First-principles data

wurtzite aluminum antimonide [P6₃mc], +0.75% (0001) biaxial strain; DFT (LDA); calculated minimum direct energy gap 0.863 eV; vs observed: unstrained AlSb (phase not stated): smallest direct gap 2.3 eV (298 K, at zone centre)
monoclinic Zr₅CN₄ [C2/m]; DFT (r2SCAN); a-axis lattice constant 10.81 angstrom; unit-cell parameter b 3.266 angstrom; cell parameter along the c axis 7.990 angstrom; theoretical density 7.088 g cm⁻³; mean nearest-neighbor separation 2.281 angstrom; conventional unit cell angle β 119.5 °
trigonal SnHfS₂Se₂ [P3m1], 1 GPa; PBE+D3(BJ) (remark: without LO-TO splitting); maximum zone-center phonon frequency (no LO-TO splitting) 332 cm-1
rhombohedral Zn₄CdS₅ [R3m], -2.4% (101̄0) biaxial strain; DFT-PBE; mean atomic volume 21 Å3/atom
tetragonal SnSi₄Ge₅ [I4̄m2]; DFT-PBEsol; calculated minimum direct energy gap 0.149 eV
rhombohedral Al₂InScO₆ [R3], +2% (112̄0) biaxial strain, out-of-plane dimension fixed; RPBE; strain energy 9.042 meV atom⁻¹; mean in-plane stress (negative in compression) 6.593 GPa
fluorite-type nickel disilicide, uniaxial [001] strain of -2.4%; PET-OMAD-S (machine-learned potential); frequency of the lowest Γ-point optical mode (negative values denote imaginary frequencies) 307.0 cm-1
orthorhombic Sn₂GeSiO₈ [Cmmm], uniaxial [001] strain of -2.4%; WC; calculated minimum direct energy gap 1.508 eV
trigonal Pb₂CGe [P3m1]; DFT (LDA); formation enthalpy 1.0 eV/atom
orthorhombic WTiSi₄ [Amm2], uniaxial [100] strain of +2%; DFT-PBEsol; a-axis lattice constant 3.951 angstrom; unit-cell parameter b 3.319 angstrom; cell parameter along the c axis 12.69 angstrom; theoretical density 6.866 g cm⁻³; mean nearest-neighbor separation 2.569 angstrom; shortest Ti–neighbor distance in the first coordination shell 2.629 angstrom
monoclinic PtPdBr₄ [Pc]; GLLB-SC (remark: doubtful); electron band mass 0.87 m₀
orthorhombic NbTiSi₂ [Immm], +1% (001) biaxial strain; optB86b-vdW; calculated energy gap 0.0 eV